Within DFT-LDA, MnCoPtNi (Pmm2) (+1% biaxial strain in the (100) plane) is found to have an electronic density of states near the Fermi level (within about 0.2 eV) of 1.322 states/eV per atom, a Fermi velocity averaged over the Fermi surface of 2.066 10⁵ m/s, a spin polarisation of the electronic states near the Fermi level of -5.89 % and a largest local magnetic moment (spin contribution) of 3.123 Bohr magnetons.
CoNi3Si4 (R3) (+4.5% shear strain between [0001] and [11-20]) was studied in DFT-LDA, where its electronic density of states near the Fermi level (within about 0.2 eV) equals 0.272 states/eV per atom, its E$_{strain}$ equals 5.614 meV atom⁻¹ and its τ equals 3.608 GPa.
Within DFT (PBE), MoAlN2 (P4/mmm) (remark: doubtful: it includes the strain energy of another functional's geometry) is found to have a formation enthalpy of -0.41 eV atom⁻¹.
delta-zirconium dihydride was studied in r2SCAN meta-GGA (remark: without LO-TO splitting), where its top zone-centre optical mode equals 1231 cm^-1.